{"formula": "Zr2Nb3C2N3", "sg": "R3m", "case": "+2% biaxial strain in the (11-20) plane", "xc": "r²SCAN", "density of states within about 0.2 eV of the Fermi level [states/eV per atom]": 0.349, "energy relative to the unstrained cell [meV/atom]": 15.44, "mean in-plane stress, positive in tension [GPa]": 10.62}
{"formula": "TaNb2C3", "sg": "P-3m1", "case": "on the lattice of TaNb2N3", "xc": "revPBE", "density of states within about 0.2 eV of the Fermi level [states/eV per atom]": 0.326}